Simulation summary

## VMo2 (Cmcm)
r2SCAN results
unit-cell parameter a: 3.092 Å
b-axis lattice constant: 13.11 Å
c-axis length: 4.373 Å